DFT-LDA gives FI₂Y in P6₃/mmc (remark: without LO-TO splitting) a top zone-centre optical mode of 307 cm^-1. r2SCAN meta-GGA gives MgPd2Zn3 in P6/mmm a lowest q = 0 optical phonon frequency ν_opt (minus sign if imaginary) of 40.32 cm^-1. AM05 gives AlBGaP₃ in P3m1 an enthalpy of formation of -0.22 eV atom⁻¹. DFT-LDA predicts that O3-CoNaO₂ (+2% biaxial strain in the (0001) plane, other dimensions held) has an energy difference ΔE with respect to the unstrained lattice of 10.01 meV atom⁻¹ and a mean in-plane stress (negative in compression) of 8.632 GPa. r2SCAN meta-GGA predicts that At₃KRb₂ in P3̄m1 has a static relative permittivity of 5.2. r2SCAN meta-GGA predicts that PtRu₂ in P6̄m2 has a lowest q = 0 optical phonon frequency ν_opt (minus sign if imaginary) of 63.24 cm^-1. DFT (PBEsol) predicts that Co₃MoRu₃Ti in P4̄m2 has an enthalpy of formation of -0.13 eV atom⁻¹. DFT-LDA gives Ir₂Rh in Immm an electronic density of states near the Fermi level (within about 0.2 eV) of 0.943 states/eV per atom and an average vF of 5.665 10⁵ m/s. HSE03 predicts that C54 Ge₂Ti in Fddd (+1% biaxial strain in the (001) plane, other dimensions held) (remark: without LO-TO splitting) has a top zone-centre optical mode of 310 cm^-1. DFT-LDA predicts that L12 CrPd3 in Pm-3m (remark: not the ground state) has a V/N of 13.6 Å^3/atom. r2SCAN meta-GGA gives Ni₂Pt₇ in P3̄1m a lowest q = 0 optical phonon frequency ν_opt (minus sign if imaginary) of 63.08 cm^-1. r2SCAN meta-GGA predicts that AsGa₂N in P3m1 (+1.5% biaxial strain in the (11-20) plane) has a lowest q = 0 optical phonon frequency ν_opt (minus sign if imaginary) of 54.28 cm^-1. M08-HX gives otavite (CCdO₃) (at 1.5 GPa) a calculated energy band gap of 8.17 eV. HSEsol predicts that H₆MnNa₃ in R3̄ (-3.6% biaxial strain in the (11-20) plane, other dimensions held) has a total magnetic moment per atom of 0.20 μ_B/atom. HSE06 hybrid DFT gives Sc₂Se in P6₃mc a calculated energy band gap of 0.00 eV. DFT-LDA predicts that Ga3PAs2 in I4/mmm has an electronic density of states near the Fermi level (within about 0.2 eV) of 0.510 states/eV per atom. vdW-DF2 gives Na3Sr3AsSb2 in P-62m (remark: without LO-TO splitting) a top zone-centre optical mode of 180 cm^-1. MACE-MPA-0 (machine-learned potential) gives ScSiV in P4/nmm a maximum phonon frequency at Γ (simulation cell) of 317.9 cm^-1. DFT-LDA gives AlLaPd₂ in Pmmn (remark: doubtful: it includes the strain energy of another functional's geometry) an enthalpy of formation of -0.83 eV atom⁻¹. optB88-vdW gives AgBr₆NaPt in P312 a V/N of 29.3 Å^3/atom. mBEEF predicts that Cu₂LiSe₄V in P4̄2m (remark: doubtful) has a CBM effective mass of 2.06 m0. r2SCAN meta-GGA gives BaSrZn in P4/mmm a crystal density of 3.955 g/cm³, an average distance from each atom to its closest neighbor of 3.437 angstrom, an a-axis lattice constant of 4.057 angstrom, a c-axis lattice parameter of 14.82 angstrom and a mean Sr-site bond distance (CN = 5) of 3.472 angstrom. r²SCAN+D4 predicts that ordered LiIn₀.₅Ga₀.₅Se₂ in I4̄ (at 1.5 GPa) has an average high-frequency dielectric constant of 5.394, a directionally averaged long-wavelength refractive index of 2.322 and a ne − no of 0.073. DFT (PBEsol) predicts that ordered Cs₀.₇₅K₀.₂₅HO in P1 has an enthalpy of formation of -1.35 eV atom⁻¹.